ordered Sn0.5Ge0.5S0.5Se1.5 in No. 11, (100) plane strained biaxially by +4.5%, remaining dimensions unchanged
functional: rev-vdW-DF2
strain energy: 37.70 meV atom⁻¹
mean in-plane normal stress in the tension-positive convention: 5.053 GPa

Ti2Te3 in R-3, +3% biaxial strain in the (10-10) plane, other dimensions held
functional: PET-OMat-S (machine-learned potential)
strain energy: 15.16 meV atom⁻¹
mean in-plane normal stress in the tension-positive convention: 3.063 GPa